Calculated properties

Hf0.5Zr0.5O2 (polar orthorhombic, No. 29) doped with La and P on 6.25% and 6.25% of the cation sites respectively, stress-free, one Hf14Zr14La2P2O64 SQS, monodomain, 1 = long axis, 3 = polarization direction with fluorite as the nonpolar reference; DFT-LDA (remark: not checked against measurements; the polar phase is strongly distorted; a more distorted form of the stress-free polar phase is lower; functionals disagree widely); effective thin-film piezoelectric constant d33,f, clamped in plane, along c: -5.91 pm/V
ZrO2 (polar orthorhombic Pca2₁) doped with Sr on 6.25% of the cation sublattice and charge-balanced by vacancies on 3.12% of O sites, coherently strained (001) film, -2% biaxial, disorder represented by one Zr30Sr2O62 quasirandom cell, single ferroelectric domain, 1-axis long, 3-axis parallel to the fluorite-referenced polarization; r2SCAN meta-GGA (remark: not checked against measurements; functionals disagree widely); piezoelectric charge constant d33,f of a clamped film, perpendicular to the film plane: -2.32 pm/V
Hf0.5Zr0.5O2 (polar orthorhombic Pca2₁) doped with Ba on 3.12% of the cation sublattice and charge-balanced by vacancies on 1.56% of O sites, coherently strained (001) film, +2% biaxial, disorder represented by one Zr16Hf15BaO63 quasirandom cell, single ferroelectric domain, 1-axis long, 3-axis parallel to the fluorite-referenced polarization; DFT-LDA (remark: not checked against measurements); piezoelectric charge constant d33,f of a clamped film, perpendicular to the film plane: -6.45 pm/V
ZrO2 (polar orthorhombic Pca2₁) doped with Sb on 18.8% of the cation sublattice and charge-balanced by vacancies on 4.69% of O sites, stress-free, one Zr26Sb6O61 SQS, monodomain, 1 = long axis, 3 = polarization direction with fluorite as the nonpolar reference; r2SCAN meta-GGA (remark: not checked against measurements); effective thin-film piezoelectric constant d33,f, clamped in plane, along c: -3.28 pm/V
HfO2 (polar orthorhombic Pca2₁) doped with Sc on 6.25% of the cation sublattice and charge-balanced by vacancies on 1.56% of O sites, coherently strained (001) film, +3% biaxial, disorder represented by one Hf30Sc2O63 quasirandom cell, single ferroelectric domain, 1-axis long, 3-axis parallel to the fluorite-referenced polarization; DFT (PBEsol) (remark: not checked against measurements); piezoelectric charge constant d33,f of a clamped film, perpendicular to the film plane: -7.14 pm/V
wurtzite AlN with Ca on 8.33% of the cation sites and Zr on 8.33% of the cation sites, (0001) film at -3% biaxial strain, one quasi-random Al40Ca4Zr4N48 cell, single domain; r2SCAN meta-GGA (remark: the same calculation in r2SCAN+rVV10 missed its lab check); piezoelectric charge constant d33,f of a clamped film, perpendicular to the film plane: 2.82 pm/V
HfO2 (polar orthorhombic Pca2₁) doped with Mg on 9.38% of the cation sublattice and charge-balanced by vacancies on 4.69% of O sites, stress-free, one Hf29Mg3O61 SQS, monodomain, 1 = long axis, 3 = polarization direction with fluorite as the nonpolar reference; HSE06 hybrid DFT (remark: not checked against measurements; functionals disagree widely); effective thin-film piezoelectric constant d33,f, clamped in plane, along c: -1.67 pm/V
scandium-doped wurtzite AlN (8.33% of cation sites), (0001)-oriented film at +2% biaxial strain, single Al44Sc4N48 special quasirandom structure, monodomain; r2SCAN meta-GGA (remark: not checked against measurements); piezoelectric charge constant d33,f of a clamped film, perpendicular to the film plane: 7.84 pm/V
wurtzite AlN with 16.7% Ca and 16.7% Hf on the cation sublattice, (0001)-oriented film at -3% biaxial strain, single Al32Ca8Hf8N48 special quasirandom structure, monodomain; r2SCAN+rVV10 (remark: this method missed its lab check); piezoelectric charge constant d33,f of a clamped film, perpendicular to the film plane: 3.65 pm/V
wurtzite GaN with La on 33.3% of the cation sites, (0001) film at 0% biaxial strain, one quasi-random Ga32La16N48 cell, single domain; DFT (PBEsol) (remark: the same calculation in r2SCAN+rVV10 missed its lab check); piezoelectric charge constant d33,f of a clamped film, perpendicular to the film plane: 5.70 pm/V
wurtzite GaN with 16.7% Mg and 16.7% Hf on the cation sublattice, (0001)-oriented film at +2% biaxial strain, single Ga32Mg8Hf8N48 special quasirandom structure, monodomain; r2SCAN+rVV10 (remark: this method missed its lab check); piezoelectric charge constant d33,f of a clamped film, perpendicular to the film plane: 11.33 pm/V
wurtzite AlN with Y on 16.7% of the cation sites, (0001) film at +3% biaxial strain, one quasi-random Al40Y8N48 cell, single domain; DFT-LDA (remark: the same calculation in r2SCAN+rVV10 missed its lab check); piezoelectric charge constant d33,f of a clamped film, perpendicular to the film plane: 11.61 pm/V